Calculated properties

Crystal & System & Method & Remark & Result \\
\hline
gas-phase ligand exchange Ir(EtCp)(CO)2 + Al(CH3)3 → Ir(CH3)(CO)2 + Al(EtCp)(CH3)2 & - & ωB97M-V//ωB97X-D3(BJ) & not checked against measurements & H(TS) − ΣH(isolated starting reactants) at 298 K for step 1 of 2 on the singlet path 106.9 kJ mol⁻¹ \\
ligand-exchange pathway from RuCl2(CO)3 + Al(CH3)3 to Ru(CH3)Cl(CO)3 + Al(CH3)2Cl in the gas phase & - & PBE0-D3(BJ)//ωB97X-D3(BJ) (ωB97X-V for some structures) & not checked against measurements & H(TS) − ΣH(isolated starting reactants) at 298 K for step 2 of 2 on the singlet path -87.2 kJ mol⁻¹ \\
the gas-phase protolysis MoCp2Cl2 + N2H4 → Mo(NH2NH)Cp2Cl + HCl & - & ωB97M-V//ωB97X-D3(BJ) & this method missed its lab check on activation energies & H(TS) − ΣH(isolated starting reactants) at 298 K for step 1 of 2 on the singlet path 92.7 kJ mol⁻¹ \\
the gas-phase ligand exchange Pt(CH2CHCH2)2 + GeH4 → PtH(CH2CHCH2) + GeH3CH2CHCH2 & - & PBE0-D3(BJ)//ωB97X-D3(BJ) & not checked against measurements & H(TS) − ΣH(isolated starting reactants) at 298 K for step 1 of 2 on the singlet path 26.6 kJ mol⁻¹ \\
gas-phase ligand exchange Ir(acac)(cod) + TiCl4 → Ir(cod)Cl + Ti(acac)Cl3 & acac: acetylacetonate, cod: 1,5-cyclooctadiene & ωB97M-V//ωB97X-D3(BJ) & not checked against measurements & H(TS) − ΣH(isolated starting reactants) at 298 K for step 1 of 2 on the singlet path -26.7 kJ mol⁻¹ \\
ligand-exchange pathway from WHCl5 + BH3 to WH2Cl4 + BH2Cl in the gas phase & - & PBE0-D3(BJ)//ωB97X-D3(BJ) (ωB97X-V for some structures) & not checked against measurements & H(TS) − ΣH(isolated starting reactants) at 298 K for step 2 of 2 on the singlet path -76.6 kJ mol⁻¹ \\
ligand-exchange pathway from TiF4 + TiCl4 to TiClF3 + TiCl3F in the gas phase & - & PW6B95-D3(BJ)//ωB97X-D3(BJ) & not checked against measurements; DFT didn't confirm the whole path & H(TS) − ΣH(isolated starting reactants) at 298 K for step 1 of 2 on the singlet path -14.5 kJ mol⁻¹ \\
the gas-phase ligand exchange Co(Me-amd)2 + BH3 → CoH(Me-amd) + BH2N(C(CH3)(NCH3))(CH3) & Me-amd: N,N'-dimethylacetamidinate & r2SCAN-D4//ωB97X-D3(BJ) & not checked against measurements; a far lower saddle may exist & enthalpy of TS 2 of 2 at 298 K relative to the separated reactants, quartet surface -80.4 kJ mol⁻¹ \\